First-principles data

Task: estimate the r²SCAN result for Nb3Os on 3C-SiC(001).
Answer: interface energy 2.26 J m⁻²

Q: What does a dielectric-dependent hybrid with spin–orbit coupling give for β-Ga₂O₃/β-Al₀.₅In₀.₂₅Ga₁.₂₅O₃, pseudomorphic on β-Al₀.₂₅Ga₁.₇₅O₃(001) (remark: this method failed a lab check: barrier for holes)?
A: The valence band offset ΔEv (positive if lower in the second layer) is -0.067 eV.

Q: What does r²SCAN give for α-FeSi2 on diamond(001)?
A: The interface energy is 1.75 J m⁻².

Q: What does r2SCAN+rVV10 with HSE06 band edges give for MgB₂ (10-11)/CaF₂ (110) (remark: this method failed a lab check: a barrier's change between two metals on one substrate)?
A: The ΦBn is 2.91 eV and the ΦBp is 6.58 eV.

Task: estimate the r2SCAN+rVV10 result for the PdCoO₂ (01-12)/MoO₃ (100) interface (remark: this method failed a lab check: work of separation).
Answer: work of separation W_sep 0.66 J m⁻²

Task: estimate the r2SCAN+rVV10 result for the Bi₂Sn₂O₇ (110)/PbS (110) interface.
Answer: work of separation W_sep 0.35 J m⁻², shortest interatomic distance across the interface 2.39 angstrom and dipole-induced potential shift at the interface -0.94 eV

Q: What does r2SCAN+rVV10 give for the Pt₅Se₄ (001)/orthorhombic BaTiO₃ (010) interface (remark: this method failed a lab check: work of separation)?
A: The work of separation W_sep is 0.62 J m⁻².

Q: What does r2SCAN+rVV10 give for the NbP (101)/B₄C (010) interface (remark: this method failed a lab check: work of separation)?
A: The work of separation W_sep is 3.20 J m⁻².

Task: estimate the a dielectric-dependent hybrid with spin–orbit coupling result for Bi₀.₅La₀.₅LuO₃/PbHfO₃, pseudomorphic on PbHfO₃(001).
Answer: valence band offset ΔEv (positive if lower in the second layer) 0.134 eV, calculated band gap of the first layer 3.940 eV and calculated band gap of the second layer 3.484 eV

Q: What does r2SCAN+rVV10 with HSE06 band edges give for cubic CdSe (110) on Ba₅Sb₄ (201)?
A: The valence band offset ΔEv (positive if lower in the substrate) is -1.59 eV and the conduction band offset ΔEc (positive if lower in the substrate) is -0.92 eV.

Q: What does HSE06 give for N in place of Si at the interface of Ti5Si3(10-11) on Si(001) (1.69×10¹⁴ per cm²) (remark: another sort of site lies lower; the contact is strongly strained; an idealized interface; the same calculation in r2SCAN failed its lab check)?
A: The relative energy when substituting for Si in the bulk-like region of Si (main interface site = 0) is 4.57 eV, the E_rel (substitutional, Si atomic layer 3, main interface site = 0) is 3.07 eV, the E(X_Si, interface) − E(X, main interface site) is 0.00 eV and the E(Si site, bulk Ti₅Si₃) − E(main interface site) is 3.83 eV.

Q: What does r2SCAN+rVV10 give for the Ti₂O (0001)/rhombohedral Ga₂O₃ (0001) interface (remark: this method failed a lab check: work of separation)?
A: The work of separation W_sep is 2.70 J m⁻².

Task: estimate the r2SCAN+rVV10 result for the MgTi₂O₅ (110)/Ca₃Ti₂O₇ (110) interface.
Answer: work of separation W_sep 1.46 J m⁻², shortest interatomic distance across the interface 1.85 angstrom and dipole-induced potential shift at the interface 1.27 eV

Q: What does r2SCAN+rVV10 with HSE06 band edges give for ZnSnSb₂ (100) on HgCdTe₂ (001) [zincblende (100)] (remark: not checked against measurements)?
A: The valence band offset ΔEv (positive if lower in the substrate) is 0.57 eV and the conduction band offset ΔEc (positive if lower in the substrate) is 0.50 eV.

Q: What does r2SCAN with HSE06 band edges give for Er on AlGaN2(10-10) (remark: this method failed its lab check; 4f levels left out)?
A: The ΦBn is 1.69 eV and the ΦBp is 2.49 eV.

Task: estimate the r2SCAN+rVV10 result for the Nb₂₁S₈ (110)/AlSb (110) interface (remark: this method failed a lab check: work of separation).
Answer: work of separation W_sep 2.85 J m⁻²